Calculated properties

| compound | space group | theory | calculated Eg^dir [eV] |
|---|---|---|---|
| LiGdF₄ | I4₁/a, #88 | HSEsol | 10.03 |